Computed values

Formula	System	Theory	Remark	Log10 of the net rate per site in s⁻¹, ignoring competing reactions (150 °C)	Log10 of the net rate per site in s⁻¹, ignoring competing reactions (250 °C)	Log10 of the net rate per site in s⁻¹, ignoring competing reactions (350 °C)	Log10 of the net rate per site in s⁻¹, ignoring competing reactions (450 °C)
OH-terminated monoclinic HfO2(-111) (2.3 terminal and 2.3 bridging OH nm⁻²)	reaction O-H* + MoF6 → O-MoF5* + HF (with that O pulled off the surface), 1.31 nm² surface unit cell, gas-phase pressure of 10 Pa	transition-state theory on r2SCAN+rVV10	this method missed its lab check on sticking probabilities; a lower path may exist; includes a rearrangement of the surface; the adsorbed and transition states count from slightly different forms of the surface; the adsorbed molecule has a nearly broken bond; with estimated vibrations	4.2	4.2	4.2	4.1